Calculated properties

O-vacancy defect near the interface between GeO2 and Ge(110), 4.4 Å into the amorphous GeO2 from interface 1, at a site bonded to 2 Ge by HISS (remark: one site in one model; one charge is only metastable; the same calculation in HSE06 missed its lab check) → transition level above valence band of Ge (+2/0) -0.38 eV, transition level above valence band of Ge (+1/0) -0.98 eV